First-principles data

When the (100) surface of Ag2CuSbSe4 (space group I-42m) (11.5 Å film) is calculated with r2SCAN, the average DOS within approximately ±0.2 eV of the Fermi level is 0.473 states/eV per atom.